DFT results

amorphous SiO_x network with stoichiometry x = 1.75 (represented by Si40O70), reaction Si-O + HBr → Si-Br + H-O of one molecule with one Si-O bond, at one 1.63 Å bond picked for a low transition state, with the attacked Si bonded to 3 O and 1 Si, and the leaving O to 2 Si at an angle of 129° to the bond, at the transition state
functional: r2SCAN+rVV10
remark: the glass is a bond-switching model; the highest of 2 saddles
d(Si–O) between the attacked and leaving atoms: 2.00 angstrom
internuclear distance r between the attacked silicon and the bromine of the attacking molecule: 2.34 angstrom
d(Br_molecule–H_transferred): 3.71 angstrom
internuclear distance r from the migrating H to the leaving-group O: 0.99 angstrom